{"formula": "A15 V₃Au", "sg": "#223", "case": "+0.8% equibiaxial strain in (110)", "xc": "r²SCAN+SOC", "density of states within about 0.2 eV of the Fermi level [states/eV per atom]": 1.633, "energy relative to the unstrained cell [meV/atom]": 1.724, "mean in-plane stress, positive in tension [GPa]": 2.455}
{"formula": "La1 Mg6 Ti1", "sg": "#123", "xc": "GGA-PBEsol", "remark": "not the ground state", "bulk modulus [GPa]": 41}
{"formula": "K2 Rb1 Se4 Ta1", "sg": "#121", "xc": "N12", "mean electron effective mass [electron masses]": 1.04}
{"formula": "Au1 La1 Y1 Zn1", "sg": "#216", "xc": "GGA-PBEsol", "volume [Å³ per atom]": 24.0}
{"formula": "wurtzite BeSe", "sg": "P63mc", "case": "+3% shear strain between [1-100] and [11-20]", "xc": "GGA-PBEsol", "calculated band gap [eV]": 2.96, "lab value": "unstrained BeSe (F-43m): band gap 4.0 eV"}
{"formula": "Pd3Si2", "sg": "R-3m", "case": "-1.2% biaxial strain in the (0001) plane", "xc": "r²SCAN", "lattice constant a [Å]": 2.854, "lattice constant c [Å]": 29.95, "density [g/cm³]": 8.852, "mean distance to the nearest neighbour [Å]": 2.474, "shortest distance from Pd to its first shell of neighbours [Å]": 2.447, "longest distance from Pd to its first shell of neighbours [Å]": 2.854}
{"formula": "Bi1 Rh1 Se1", "sg": "#198", "xc": "r²SCAN+rVV10", "volume [Å³ per atom]": 21.0}
{"formula": "cubic LaFeO3", "sg": "Pm-3m", "xc": "HSE06", "net magnetic moment [μB per atom]": 1.00, "lab value": "LaFeO3 (orthorhombic perovskite, Pnma): saturation moment per atom 0.0088 μB (single crystal, in a saturating field, weak ferromagnetic moment of canted antiferromagnet)"}